Al2Se2Te (I4_1md, No. 109) by WC (remark: doubtful) -> conduction-band effective mass 0.41 mₑ
copper aluminum sulfide (Cu2AlS3) (Cc, No. 9), Ga at the Al position (Ga_Al), substitution level 1/6 by DFT-r2SCAN -> cell parameter a 6.456 angstrom, b-axis length 11.17 angstrom, lattice parameter c 6.402 angstrom, average distance from the dopant site to its 4 nearest neighbors 2.292 angstrom, ΔV_atom/V_atom 0.080 %
calcium platinum nickel silicide (Ca2Pt3NiSi4) (P-4m2, No. 115), neutral Ni antisite on the Si site (Ni_Si) (site 1 of 3), relative to the pure elements, supercell of 30 atoms by MACE-MPA-0 (machine-learned potential) -> E_f 0.73 eV
TiNiGe half-Heusler by DFT-PBEsol -> G_VRH 91.16 GPa, aggregate Young's modulus Y (VRH) 230.0 GPa, elastic tensor component C11 265.9 GPa, elastic tensor component C12 108.5 GPa, elastic tensor component C44 100.5 GPa, ν (Hill average) 0.262
zinc vanadium oxide (ZnVO3) (P-1, No. 2), (001) face, film 5.0 angstroms in thickness by vdW-DF-C09 -> VBM depth below vacuum 4.29 eV
Sb6SeTe8 (C2/m), sheet, 2 layers by r2SCAN+rVV10 -> CBM depth below vacuum 4.33 eV
Sc-Au-Ga compound Sc4AuGa3 (Pmm2, No. 25) by DFT-r2SCAN -> cell parameter a 3.626 angstrom, b-axis length 4.154 angstrom, lattice parameter c 10.49 angstrom
GeSi2O6 (C2/c), Ga substituting for Ge, 1 in 4 by OFR2 (remark: doubtful: it includes the strain energy of another functional's geometry) -> substitutional energy 1.93 eV
Mg-Pd-Ga compound Mg3PdGa (Pmmn, No. 59) by PET-MAD-S 1.6 (machine-learned potential) -> bulk modulus B0 63 GPa
gold indium antimonide (Au4In3Sb3) (P3m1, No. 156) by AM05 -> electronic DOS in a window of about ±0.4 eV centered on the Fermi energy 0.405 states/eV per atom
Sc2MnRh3 (P-3m1) by DFT-r2SCAN -> magnetic moment 0.76 μB/atom
Cu-Pd-Sn compound Cu6Pd2Sn3 (C2/m, No. 12) by DFT-r2SCAN -> density 9.670 g/cc, average distance from each atom to its closest neighbor 2.685 angstrom, cell parameter a 8.696 angstrom, b-axis length 3.895 angstrom, lattice parameter c 9.972 angstrom, β angle of the conventional unit cell 104.9 °
tin selenide (Sn2Se3) (Pnma, No. 62) by PET-OMAD-S (machine-learned potential) -> average volume per atom 25.9 Å3/atom
hafnium tin platinum sulfide (HfSnPtS6) (P312, No. 149), two-dimensional (2D) nanosheet, 4 monolayers by HISS (remark: doubtful: the cell may not be fully relaxed) -> VBM depth below vacuum 7.49 eV
RbNaPb2As2 (P3m1) by MACE-MPA-0 (machine-learned potential) (remark: without LO-TO splitting) -> highest phonon wavenumber at q = 0 (without LO–TO splitting) 150 cm^-1
Tl2HSBr(100) surface (P2_1/m, No. 11), film 12.0 angstroms in thickness by r2SCAN+rVV10+SOC -> CBM depth below vacuum 3.03 eV